First-principles data

compound & symmetry & case & theory & remark & result \\
\hline
Hg$_2$SSe$_4$TeZn$_4$ & C2 & [100]–[010] shear strain: +1.2% & HSE06 & - & average nearest-neighbor distance 2.482 Å; distance from sulfur to the closest atom in its first coordination shell 2.352 Å; distance from sulfur to the furthest atom in its first coordination sphere 2.613 Å \\
RbVTe3 & C2221 & - & MACE-MPA-0 (machine-learned potential) & doubtful: it relaxed to a cell whose proportions differ from the given one's by over 8% & enthalpy of formation -0.6 eV/atom \\
RuCu$_3$ & Pm$\bar{3}$m & - & PBEsol & - & orientation-averaged ρλ product 8.867 10⁻¹⁶ Ω m²; Poisson's ratio (Voigt–Reuss–Hill average) 0.378 \\
Sc2O2S & P-3m1 & - & PBEsol & - & hole effective mass (harmonic mean over directions) 0.678 m0; Hill shear modulus 78.50 GPa; modulus of elasticity (Hill average) 200.2 GPa; C$_{11}$ 243.9 GPa; C$_{12}$ 107.3 GPa \\
NiAu$_3$ & C2/m & - & PBEsol & - & volume per atom 16 Å^3/atom \\
Bi3SbO4F4 & Cm & - & SevenNet-0+D3(BJ) (machine-learned potential) & - & lowest zone-center optical phonon frequency (negative if imaginary) 42.51 cm-1 \\
MoAs$_2$ & P$\bar{6}$m2 & - & RPA@r2SCAN & - & enthalpy of formation -0.2 eV/atom \\
MoWN & Pmmn & - & r2SCAN & - & density 13.54 g cm⁻³; average nearest-neighbor distance 2.127 Å; cell length a 2.881 Å; length of lattice vector b 4.177 Å; unit-cell parameter c 5.990 Å; average distance d$_{avg}$ from Mo to the 2 nearest atoms 2.155 Å \\
Sn$_2$GeSiAs$_4$ & I$\bar{4}$2m & - & PBEsol & doubtful: it relaxed to a cell whose proportions differ from the given one's by over 8% & volume per atom 24 Å^3/atom \\
Ba$_2$Ac$_2$O$_4$IBr & Amm2 & - & PBEsol & - & effective mass of electrons 0.37 m0 \\
ScPdAs & F-43m & - & r2SCAN & - & volume per atom 19 Å^3/atom \\
PdNi2Al & P4/mmm & -1.5% uniaxial strain along [001] & EAM (force field) & - & lowest zone-center optical phonon frequency (negative if imaginary) 122.0 cm-1 \\